{"formula": "Cl* on Mo(110) with 5.3 pre-adsorbed Cl* per nm²", "case": "1.12 nm² cell", "xc": "rev-vdW-DF2", "remark": "this method missed its lab check on clean surfaces; the layer rearranges into a higher form than its reference, and a lower one may exist", "binding energy to the surface (negative if bound) [eV]": -3.88, "change in adsorbate binding energy from the clean surface (positive = weakened, negative = strengthened) [eV]": 0.54}
{"formula": "amorphous InGaZnO4 of low density (5.24 g/cm³)", "case": "In atom (bonded to 6 O; to 5 O without the defect; 2.67 Å from the defect) at an O vacancy holding two H (charge +2; as one H on metal and a hydroxyl; the missing O was bonded to 1 In, 1 Ga and 1 Zn; nearest metals Ga at 1.6 Å, Zn at 2.0 Å, Zn at 3.0 Å, In at 3.0 Å and In at 3.6 Å)", "xc": "HSE06 on r2SCAN geometries", "remark": "such values missed their lab check, which had only other elements; a learned potential made the glass; the sign means little, as η is near 1", "C_Q(¹¹⁵In) [MHz]": 192}
{"formula": "gaseous GaCl(NH2)2⁻", "case": "doublet, anion of: diamidochlorogallium", "xc": "ωB97X-D3(BJ)", "zero point energy (ZPE) [eV]": 1.381, "lowest harmonic frequency [cm^-1]": 114, "highest normal-mode frequency (harmonic) [cm^-1]": 3609}
{"formula": "isolated neutral Ru–Sn diatomic system", "case": "lowest electronic state found, spin-unrestricted", "xc": "scalar-relativistic LDA", "remark": "unlike r2SCAN's", "net number of unpaired electrons at 0.45 Å": 2, "net number of unpaired electrons at 0.6 Å": 0.00, "net number of unpaired electrons at 1.1 Å": 0.00, "net number of unpaired electrons at 1.2 Å": 0.00}
{"formula": "reaction Ta((CH3)3CN)(N(CH3)2)3(g) + 3 AlH3(N(CH3)3)(g) → Al3Ta(s) + (CH3)3CNH2(g) + 3 N(CH3)3(g) + 3 CH3NCH2(g) + 5 H2(g)", "xc": "rev-vdW-DF2", "remark": "this method missed its lab check, putting depositions too far uphill", "ΔE_elec of reaction [eV]": 2.96, "thermodynamic driving force as ΔG of reaction at 200 °C, each gas at 1 bar [eV]": -2.55, "thermodynamic driving force as ΔG of reaction at 300 °C, each gas at 1 bar [eV]": -3.59, "thermodynamic driving force as ΔG of reaction at 400 °C, each gas at 1 bar [eV]": -4.63}
{"formula": "α-cristobalite SiO2(101) with 4.9 single silanols per nm²", "case": "C atom (in C8H23HfN4; bonded to 3 H and C; one of 2 alike) of the adsorbed product of the step O-Hf(NEtMe)3* + Me2NNH2 → O-Hf(NEtMe)2(NHNMe2)* + HNEtMe (earlier: Hf(NEtMe)4 binds at O-H and loses NEtMe as HNEtMe), coverage 0.61 per nm²", "xc": "PBEsol ΔSCF on r2SCAN+rVV10 geometries", "remark": "its lab check passed, but had no case like this; the product may have lower forms", "C 1s core ionization energy (relative to the vacuum level of the surface with no adsorbate, calibrated using one experimental peak) [eV]": 289.66}
{"formula": "gas-phase formation of Zn(C2H5)I and C2H6 from Zn(C2H5)2 and HI by protonolysis", "xc": "transition-state theory with Eckart tunneling on PW6B95-D3(BJ)//ωB97X-D3(BJ)", "remark": "the same calculation in ωB97M-V missed its lab check on rates", "log10 k at 100 °C (high-pressure limit, k in cm³ molecule⁻¹ s⁻¹)": -15.5, "log10 k at 200 °C (high-pressure limit, k in cm³ molecule⁻¹ s⁻¹)": -15.0, "log10 k at 300 °C (high-pressure limit, k in cm³ molecule⁻¹ s⁻¹)": -14.7, "log10 k at 400 °C (high-pressure limit, k in cm³ molecule⁻¹ s⁻¹)": -14.4}
{"formula": "a-In–Ga–Zn–O with cation ratio In:Ga:Zn = 4:1:1", "case": "In atom (bonded to 5 O at 2.10 to 2.13 Å), defect-free, quenched sample 2", "xc": "r2SCAN meta-GGA", "remark": "such values missed their lab check, which had only other elements; a learned potential made the glass", "C_Q(¹¹⁵In) [MHz]": -140, "EFG asymmetry parameter η": 0.41}
{"formula": "gas-phase dissociative electron attachment e⁻ + V(O)Me3 → V(O)Me2 + CH3⁻", "xc": "r2SCAN-D4//ωB97X-D3(BJ)", "remark": "not checked against measurements", "thermochemical threshold at 0 K [eV]": 2.63}
{"formula": "homogeneous gas reaction in which SiCl4 and Zn(C2H5)2 swap ligands to yield SiCl3CH2CH3 and Zn(C2H5)Cl", "xc": "ωB97M-V//ωB97X-D3(BJ)", "remark": "not checked against measurements", "Δ‡H at 298 K (singlet PES, referenced to separated reactants) [kJ mol⁻¹]": 89.0}
{"formula": "indium zinc oxide (amorphous, 1 In per 2 Zn)", "case": "O atom (neighbours Zn at 2.01 Å (which has 4 O), Zn at 2.03 Å (5 O), In at 2.05 Å (4 O), In at 2.25 Å (4 O); 2.44 Å from the defect) at an O vacancy (charge 0; the missing O was bonded to 4 In; nearest metals In at 1.7 Å, In at 1.8 Å, In at 2.5 Å, Zn at 2.9 Å and In at 2.9 Å)", "xc": "r2SCAN ΔSCF", "remark": "not checked against measurements; a learned potential made the glass; includes a lasting rearrangement of the glass", "O 1s binding energy relative to the average for oxygen in the defect-free film [eV]": 0.15}
{"formula": "a shorted capacitor of polar (Pca21) Hf0.5Zr0.5O2 (001) between Mo(110) electrodes", "case": "8 cation planes thick, ordered alloy, bcc Mo strained to fit the film, abrupt single-domain model, polarization counted from cubic fluorite, polarized from bottom to top, with one O moved from the film's outermost layer into the electrode at the bottom interface, one per 79 Å², neutral cell, planes counted from the interface that the polarization points away from", "xc": "r2SCAN+rVV10", "remark": "not checked against measurements; the moved atom left the layer that it was put in", "band shift ΔE in cation layer 7 (defective minus pristine, Fermi levels aligned) [eV]": 0.00, "band shift ΔE in cation layer 8 (defective minus pristine, Fermi levels aligned) [eV]": 0.00}
{"formula": "NbAs", "sg": "I41md", "case": "free-standing 1.18 nm thick (001) film, 8 atomic layers, unlike faces with the top one Nb-terminated, with 8.3 H atoms/nm² adsorbed in an ordered layer on the top face, 300 K, current along the less conductive in-plane <100> axis, by projection on atomic spheres", "xc": "r2SCAN meta-GGA", "remark": "magnetic here, unlike the bulk, perhaps spuriously; functionals differ widely on its moments", "proportion of the total ballistic conductance G_bal in the hydrogen adlayer [%]": 0.2, "proportion of the total ballistic conductance G_bal in atomic plane 1 from the top (a plane of niobium) [%]": 30.4, "proportion of the total ballistic conductance G_bal in atomic plane 2 from the top (a plane of arsenic) [%]": 2.5, "proportion of the total ballistic conductance G_bal in atomic plane 3 from the top (a plane of niobium) [%]": 16.0, "proportion of the total ballistic conductance G_bal in atomic plane 4 from the top (a plane of arsenic) [%]": 2.0, "proportion of the total ballistic conductance G_bal in atomic plane 5 from the top (a plane of niobium) [%]": 14.1}
{"formula": "silicon dangling bond with two O back-bonds and one Si back-bond near the SiO2/Si(110) interface", "case": "1.4 Å into the amorphous SiO2 from interface 1", "xc": "HSE06 hybrid DFT", "remark": "one site in one model; this method missed its lab check", "effective electron correlation energy, U_eff, of the defect in charge state 0 [eV]": 0.92}
{"formula": "I4/mmm Pt2Si(112) with 8.1 O atoms per nm², deposited at random and annealed", "case": "mean of 2 samples, 137 Å² surface cell", "xc": "LAK + Boltzmann transport", "remark": "the same calculation in r2SCAN missed its lab check on pure metals", "diffuse scattering fraction 1 - p (0 for specular scattering)": 0.943, "(ρ_film − ρ_0)·t/2 for a thick film with two identical surfaces, averaged over current directions [μΩ cm nm]": 28.25, "dρ/d(1/t) per surface in the thick-film limit, J ∥ [11-1] [μΩ cm nm]": 24.64, "dρ/d(1/t) per surface in the thick-film limit, J ∥ [1-10] [μΩ cm nm]": 31.82}
{"formula": "Hf–O bond-breaking step in the wet etching of HfO2 (modeled by the Hf(OH)3-OHf(OH)3 cluster) by CH3COOH(aq)", "case": "3 further explicit waters, etchant at 1 mol/L, a path on which the metal first binds the new group", "xc": "ωB97M-V/SMD//B3LYP-D4", "remark": "this method missed its lab check; includes the metal's uptake of water; the metal may hold too few waters; forms with a further bridge, which can be much lower, were left out", "electronic complexation energy (reactant complex minus separated reactants) [kJ mol⁻¹]": -164.8, "electronic energy of the first saddle point (Hf–O bond formation) measured from the separated reactants [kJ mol⁻¹]": -155.0, "relative electronic energy of IM1 with the bond uncleaved and a new non-water group on the metal center (separated reactants as zero) [kJ mol⁻¹]": -207.1, "electronic energy change from the isolated reactants to transition state 2 (hydrogen transfer) [kJ mol⁻¹]": -171.0, "ΔE_elec (separated reactants → Int2, bond intact, new metal-bound group other than H2O) [kJ mol⁻¹]": -168.4, "ΔE(TS3, Hf–O cleavage) relative to isolated reactants [kJ mol⁻¹]": -162.5}